* Cu (Fm-3m), randomly placed Ir atoms on Cu sites, 12.0 per 100 lattice sites: DFT (PBEsol) smallest nearest-neighbour separation between iridium atoms 2.53 angstrom, minimum interatomic distance r<sub>min</sub> for Ir-Cu pairs 2.52 angstrom, smallest nearest-neighbour separation between copper atoms 2.45 angstrom
* amorphous HfO<sub>2</sub> bearing 6.7 fluorine atoms per square nanometer, C atom (bonded to 3 H and C) of intact adsorbed acetic acid, areal coverage of 0.84 per square nanometer: r2SCAN ΔSCF on r2SCAN+rVV10 geometries (remark: not checked against measurements; one small patch, and a learned potential made the glass; the surface is metastable, as it has a lower form; at best metastable, as a reacted form is lower; a bond of the surface opens) chemical shift ΔE<sub>b</sub> of the carbon 1s binding energy relative to carbon bonded to 3 hydrogen atoms and to carbon in AcOH vapour 0.01 eV, ΔBE_initial-state(C 1s) vs. C bonded to 3 H and C in AcOH(g) 0.98 eV, final-state contribution to the C 1s core-level shift relative to C bonded to 3 H and C in gas-phase AcOH -0.97 eV
* cleavage of iodine from surface-bound MoOI, with MoO and I both staying adsorbed, on Mo<sub>5</sub>Si<sub>3</sub>(110) terminated by silicon: rev-vdW-DF2 (remark: this method puts whole depositions too far uphill) Δ<sub>r</sub>E for separately adsorbed species 0.33 eV
* Ag (Fm-3m), Ni migration by the vacancy mechanism, on Ag's site, paired with a vacancy of Ag: RPBE on r2SCAN geometries (remark: the same calculation in r2SCAN missed its lab check on differences between solutes) diffusion activation energy at the equilibrium vacancy concentration 1.55 eV, activation energy for diffusion with a frozen-in vacancy concentration 0.91 eV